{"formula": "Li2TaNbO6", "sg": "P4/m", "xc": "PBEsol", "formation enthalpy [eV atom⁻¹]": -2.6}
{"formula": "SnGeSeTe", "case": "atomically thin sheet, uniaxial strain of +1.6% parallel to the shortest primitive vector", "xc": "LDA", "remark": "doubtful", "ionization energy [eV]": 4.2}
{"formula": "HfNbVTiO₈", "sg": "Pmmm", "xc": "PBE", "remark": "doubtful: it includes the strain energy of another functional's geometry", "formation enthalpy [eV atom⁻¹]": -2.9}
{"formula": "SiO2", "sg": "P6422", "case": "-2.4% biaxial strain in the (11-20) plane", "xc": "PBEsol", "ΔE vs. the undeformed cell [meV/atom]": 10.10, "avg. in-plane stress (+ = tension) [GPa]": -4.860}
{"formula": "RuNi₃", "sg": "Pmmn", "xc": "LDA", "atomic volume [Å³ per atom]": 11}
{"formula": "CoNi₂Cu₃Sn₂", "sg": "Pm", "case": "+3% uniaxial deformation along [100]", "xc": "MACE-MPA-0 (machine-learned potential)", "ΔE vs. the undeformed cell [meV/atom]": 4.796, "tension-positive uniaxial stress [GPa]": 3.644}
{"formula": "Ta₃AlC₂ MAX phase", "case": "-1% uniaxial deformation along [0001]", "xc": "PBEsol", "DOS within ~0.4 eV of EF [states/eV per atom]": 0.208, "ΔE vs. the undeformed cell [meV/atom]": 1.469, "tension-positive uniaxial stress [GPa]": -3.266}
{"formula": "InBiO₂", "sg": "P4mm", "xc": "r2SCAN", "formation enthalpy [eV atom⁻¹]": -1.2}
{"formula": "GeSSe", "case": "sheet, +2.4% uniaxial strain in its plane, at right angles to a shortest lattice vector, other dimensions held", "xc": "HSE06", "remark": "doubtful", "electron affinity (EA) [eV]": 5.6}
{"formula": "Sr₂TiTaO₆", "sg": "P4/mmm", "xc": "optB88-vdW", "atomic volume [Å³ per atom]": 13}
{"formula": "ScInN₂", "sg": "R-3m", "case": "-1% (0001) biaxial strain", "xc": "MACE-MPA-0 (machine-learned potential)", "atomic volume [Å³ per atom]": 12}
{"formula": "HfZr2O6", "sg": "C2", "xc": "r2SCAN", "remark": "doubtful: it includes the strain energy of another functional's geometry", "formation enthalpy [eV atom⁻¹]": -3.4}
{"formula": "Ba₂ZrSi₂O₈", "sg": "P4bm", "case": "+1.5% (001) biaxial strain", "xc": "PBE", "hole conductivity effective mass (directional harmonic mean) [m_e]": 3.076, "ΔE vs. the undeformed cell [meV/atom]": 4.145, "avg. in-plane stress (+ = tension) [GPa]": 2.863}
{"formula": "kesterite MgCu₂SnS₄", "case": "-0.75% uniaxial deformation along [001]", "xc": "CHGNet 0.3.0 (machine-learned potential)", "ΔE vs. the undeformed cell [meV/atom]": 0.079, "tension-positive uniaxial stress [GPa]": -0.188}
{"formula": "SnCdSSe", "case": "atomically thin sheet, both in-plane lattice constants changed by -0.8%", "xc": "HSE06", "remark": "doubtful", "ionization energy [eV]": 4.2}
{"formula": "fluorite-type CoSi₂", "case": "-1.5% (111) biaxial strain", "xc": "SevenNet-l3i5 (machine-learned potential)", "ΔE vs. the undeformed cell [meV/atom]": 4.112, "avg. in-plane stress (+ = tension) [GPa]": -3.335}